Computed values

compound, symmetry, case, method, remark, result
Ti2VC2Si, P63mc, -, LAK, -, density of states within about 0.4 eV of the Fermi energy 0.381 states/eV per atom
monoclinic CuInO, P2/c, "+4.5% uniaxial strain along [100], other dimensions held", PBEsol, -, density of states within about 0.4 eV of the Fermi energy 0.252 states/eV per atom; strain energy E_s 4.800 meV per atom
trigonal PbSi5C5Sn, P3m1, -, PBE, doubtful, density of states within about 0.4 eV of the Fermi energy 0.145 states/eV per atom
NbMoAl10, R-3, -, PBE, -, density of states within about 0.4 eV of the Fermi energy 0.223 states/eV per atom
Sb4Ga3BN8, Pm, -, PBEsol, -, density of states within about 0.4 eV of the Fermi energy 0.198 states/eV per atom
Li3Ag3F5Br, P3m1, -, PBEsol, -, density of states within about 0.4 eV of the Fermi energy 0.083 states/eV per atom
Sb4P3I3, Pm, at 2 GPa, PBEsol, -, density of states within about 0.4 eV of the Fermi energy 0.258 states/eV per atom
Ta3SnS6, P63/mcm, +1% biaxial strain in the (11-20) plane, PBE, -, density of states within about 0.4 eV of the Fermi energy 0.256 states/eV per atom
orthorhombic WNbO5, Amm2, -, PBE, doubtful, density of states within about 0.4 eV of the Fermi energy 0.364 states/eV per atom
trigonal TiW3Se5Te3, P3m1, -, LDA, -, density of states within about 0.4 eV of the Fermi energy 0.316 states/eV per atom
orthorhombic V2MoNbSe8, Pmmm, -, WC, -, density of states within about 0.4 eV of the Fermi energy 0.811 states/eV per atom; spin polarization near the Fermi level 14.83 %
NbMo3S8, P-6m2, -, LDA, doubtful, density of states within about 0.4 eV of the Fermi energy 0.188 states/eV per atom
monoclinic WTa2C3, C2/m, -0.5% biaxial strain in the (001) plane, PBEsol, -, density of states within about 0.4 eV of the Fermi energy 0.359 states/eV per atom; strain energy E_s 1.137 meV per atom; average in-plane stress (tensile positive) -3.350 GPa